BaYLiS3 in P21/m, No. 11 by AM05 => CBM effective mass 0.47 m_0
Sc3AsSeS in Imm2, No. 44, (001)-plane biaxial strain: -1.5% by HSE12s => theoretical band gap 0.0 eV